Within HSE06 hybrid DFT, Mo1 P2 (space group Cmc2_1) is found to have a density of states within about 0.2 eV of the Fermi level of 0.119 states/eV per atom. NbRuNiAl (space group I-4m2) was studied in r2SCAN meta-GGA, where its density of states within about 0.2 eV of the Fermi level equals 0.605 states/eV per atom and its mean Fermi velocity equals 2.483 10⁵ m/s. Within r2SCAN meta-GGA, the (11-20) surface of Pt3CuAl6 (space group P3m1) (8.4 Å film) (remark: doubtful) is found to have a density of states within about 0.2 eV of the Fermi level of 0.355 states/eV per atom. a (1 1 0)-oriented Cu1 Ir2 Sc3 surface (space group P4/mmm) (4.4 Å thick layer) was studied in r2SCAN meta-GGA (remark: doubtful), where its density of states within about 0.2 eV of the Fermi level equals 0.629 states/eV per atom. a (0 0 1)-oriented Ir5 Rh4 surface (space group Immm) (17.1 Å thick layer) was studied in r²SCAN+D3(BJ)-ATM+SOC, where its density of states within about 0.2 eV of the Fermi level equals 1.089 states/eV per atom. A film, in (10-10) orientation, of Pt2 Sn1 Y1 (roughly 12 Å in thickness, outermost Pt sites occupied by Ni) was studied in HSE06 hybrid DFT, where its density of states within about 0.2 eV of the Fermi level equals 0.305 states/eV per atom. Within HSE06 hybrid DFT, the (110) surface of Ra2YMoO6 (space group Fm-3m) (8.9 Å film) is found to have a density of states within about 0.2 eV of the Fermi level of 0.367 states/eV per atom. a (1 1 0)-oriented Mg1 Ni1 Sc2 surface (space group P4/mmm) (6.8 Å thick layer) was studied in HSE06 hybrid DFT, where its density of states within about 0.2 eV of the Fermi level equals 0.652 states/eV per atom. Al4 Co2 Ir1 (space group R-3m) was studied in r²SCAN+rVV10, where its density of states within about 0.2 eV of the Fermi level equals 0.578 states/eV per atom. A film, in (110) orientation, of Cr3 Pd2 (~8 Å thick) was studied in r2SCAN meta-GGA, where its density of states within about 0.2 eV of the Fermi level equals 0.893 states/eV per atom. Within DFT (PBEsol), a film, in (100) orientation, of C2 Ni1 Sc1 (roughly 8 Å in thickness, outermost Ni sites occupied by Cu) is found to have a density of states within about 0.2 eV of the Fermi level of 0.547 states/eV per atom, a spin polarisation near the Fermi level of 21.79 % and a largest spin moment on one atom of 0.054 μB. Within r2SCAN meta-GGA, a (1 0 0)-oriented Ag1 Al1 Cu1 surface (space group P2_1/m) (8.2 Å thick layer) is found to have a density of states within about 0.2 eV of the Fermi level of 0.298 states/eV per atom. a (1 1 0)-oriented La1 Pd1 Ru1 Y1 surface (space group F-43m) (7.4 Å thick layer) was studied in r²SCAN+SOC, where its density of states within about 0.2 eV of the Fermi level equals 0.559 states/eV per atom. a (1 0 0)-oriented Fe1 Nb2 surface (space group I4/mmm) (7.8 Å thick layer) was studied in vdW-DF-C09, where its density of states within about 0.2 eV of the Fermi level equals 1.334 states/eV per atom, its spin polarisation near the Fermi level equals -7.38 % and its largest spin moment on one atom equals 2.313 μB. Within r²SCAN-L, Au2 In1 Mg4 (space group R-3m) is found to have a density of states within about 0.2 eV of the Fermi level of 0.355 states/eV per atom. Within HSE06 hybrid DFT, the (110) surface of VPtGa (space group I4mm) (9.8 Å film) is found to have a density of states within about 0.2 eV of the Fermi level of 0.477 states/eV per atom.